Computed values

When Mo5Ge3C (P63/mcm, hexagonal) is calculated with DFT-r2SCAN, the interband part of Im ε(ω) at a photon energy of 0.5 eV is 104, the interband part of Im ε(ω) at a photon energy of 0.75 eV is 59, the interband part of Im ε(ω) at a photon energy of 1 eV is 40, the interband part of Im ε(ω) at a photon energy of 1.25 eV is 36, the interband part of Im ε(ω) at a photon energy of 1.5 eV is 30 and the interband part of Im ε(ω) at a photon energy of 2 eV is 20.